DFT results

LiMg4Cd4 (P-3m1); DFT (r2SCAN); magnetic moment per atom 0.00 μB/atom